formula	symmetry	system	theory	result
Ga2CoIr2FeMn2	P-4m2	-	r²SCAN	density of states N(E) averaged over approximately EF ± 0.2 eV 0.431 states/eV per atom; spin polarisation of the electronic states near the Fermi level 2.16 %; maximum spin magnetic moment on a single atom 3.491 μ_B
TiMnSb2	P-3m1	++− spin pattern	r²SCAN	magnetization M 0.35 μB per atom
Ga4Ni2CoCa	R-3m	-	MACE-MPA-0 (machine-learned potential)	min. optical phonon freq. at Γ (imag. as negative) 81.38 1/cm
Sn2PdPt3Y2	P3m1	fixed Y2Pt3PdGa2 cell	r²SCAN	bulk elastic modulus 192 GPa
ZnMnAgAsTe4	I-4	fixed AgLiMnAsTe4 cell	GGA-PBEsol	maximum spin magnetic moment on a single atom 4.034 μ_B
trirutile zinc tantalate	-	+0.5% isotropic strain within the (100) plane	B3PW91	photon energy at which the absorption coefficient reaches 10 μm⁻¹ 5.215 eV; optical reflectance for 589 nm light 13.83 %; optical constant n at 589 nm 2.184; absorption index k at 589 nm 0.000; optical constant n at 193 nm 2.894; absorption index k at 193 nm 1.409
C6H6Cl6FeO9Ru2	P-1	under an applied pressure of 0.5 GPa	vdW-DF-cx	magnetization M 0.13 μB per atom
MoV8Nb	C2/m	-	MACE-MPA-0 (machine-learned potential)	arithmetic mean of the Voigt and Reuss shear moduli 36.67 GPa; polycrystalline Young's modulus (Hill) 103.2 GPa; Poisson's ratio from the Hill-averaged bulk and shear moduli 0.407; longitudinal acoustic velocity (polycrystalline average) 5.783 km/s; transverse sound velocity vt of the polycrystalline aggregate 2.288 km/s; Debye temperature (elastic) 319.2 K